Computed values

1. Tl6RuF12 (space group P-1, triclinic): DFT (r2SCAN) net magnetic moment μ 0.11 μB per atom
2. ScNpO<sub>3</sub> (space group #62): DFT (r2SCAN) net magnetic moment μ 0.00 μB per atom
3. TaCoAs (space group #62): DFT (r2SCAN) net magnetic moment μ 0.26 μB per atom
4. CaCuF4 (space group Cmc21): r²SCAN+U net magnetic moment μ 0.00 μB per atom
5. YbIrSb (space group #62): DFT (r2SCAN) net magnetic moment μ 0.09 μB per atom
6. HfNb3Fe8 (space group P3m1): DFT (r2SCAN) net magnetic moment μ 1.40 μB per atom
7. Ag(O<sub>2</sub>)F (space group #63): r²SCAN+rVV10 net magnetic moment μ 0.00 μB per atom
8. FeRhPt<sub>2</sub> (space group #65): DFT (r2SCAN) net magnetic moment μ 1.16 μB per atom
9. KIr2O6 (space group P-31m): DFT (r2SCAN) net magnetic moment μ 0.00 μB per atom
10. Ag<sub>2</sub>CuHF<sub>6</sub> (space group #31): DFT (r2SCAN) net magnetic moment μ 0.00 μB per atom
11. Rb<sub>2</sub>GdInO<sub>4</sub> (space group #164): DFT (r2SCAN) net magnetic moment μ 0.00 μB per atom
12. U4Tc7Ge6 (space group Im-3m): DFT (r2SCAN) net magnetic moment μ 0.16 μB per atom
13. CuZnF<sub>4</sub> (space group #65): r²SCAN+U net magnetic moment μ 0.00 μB per atom
14. Y<sub>2</sub>NiRh<sub>4</sub>As<sub>3</sub> (space group #115): DFT (r2SCAN) net magnetic moment μ 0.07 μB per atom
15. SrLa<sub>2</sub>As<sub>2</sub> (space group #127): r²SCAN+rVV10 net magnetic moment μ 0.00 μB per atom
16. K<sub>3</sub>Na<sub>3</sub>MnBr<sub>8</sub> (space group #166): r²SCAN+U+rVV10 net magnetic moment μ 0.00 μB per atom
17. C<sub>10</sub>H<sub>18</sub>MnN<sub>4</sub>O<sub>10</sub> (space group #12): r²SCAN+U+rVV10 net magnetic moment μ 0.12 μB per atom
18. LiAgTcF<sub>6</sub> (space group #163): DFT (r2SCAN) net magnetic moment μ 0.00 μB per atom
19. Fe2AlSi (space group P4/mmm): DFT (r2SCAN) net magnetic moment μ 0.10 μB per atom
20. Mn<sub>2</sub>Fe (space group #63): DFT (r2SCAN) net magnetic moment μ 0.00 μB per atom
21. Cs<sub>2</sub>CuH<sub>4</sub>F<sub>10</sub> (space group #14): DFT (r2SCAN) net magnetic moment μ 0.06 μB per atom
22. Ba<sub>2</sub>CeMoO<sub>6</sub> (space group #87): r²SCAN+U net magnetic moment μ 0.00 μB per atom
23. Fe6IrSi (space group P4/mmm): DFT (r2SCAN) net magnetic moment μ 2.09 μB per atom
24. La<sub>8</sub>ScIn<sub>2</sub> (space group #71): DFT (r2SCAN) net magnetic moment μ 0.00 μB per atom
25. K3NaMn2Cl9 (space group P-3m1): r²SCAN+U+rVV10 net magnetic moment μ 0.60 μB per atom
26. cotunnite-type EuCl<sub>2</sub>: r²SCAN+rVV10 net magnetic moment μ 2.33 μB per atom
27. Ni<sub>5</sub>O<sub>8</sub> (space group #166): r²SCAN+U net magnetic moment μ 0.00 μB per atom
28. Ba<sub>5</sub>InSi<sub>2</sub> (space group #140): DFT (r2SCAN) net magnetic moment μ 0.09 μB per atom
29. RbBa2CeBr8 (space group P2/m): r²SCAN+U net magnetic moment μ 0.08 μB per atom
30. Na3Pu2SbSe6 (space group C2/m): r²SCAN+rVV10 net magnetic moment μ 0.83 μB per atom
31. BaSr<sub>2</sub>InN (space group #123): r²SCAN+rVV10 net magnetic moment μ 0.00 μB per atom
32. MoCoAs<sub>2</sub> (space group #194): DFT (r2SCAN) net magnetic moment μ 0.00 μB per atom